Simulation summary

* Ba3In2Ga4 in P3m1: r²SCAN mean atomic volume 31.5 Å3/atom
* Ta2ZnAl in Amm2: r²SCAN mean atomic volume 16.2 Å3/atom
* Li4Au2CdGe in P-4m2: r²SCAN mean atomic volume 15.8 Å3/atom
* YNi6Ga4 in P-6m2: r²SCAN mean atomic volume 13.5 Å3/atom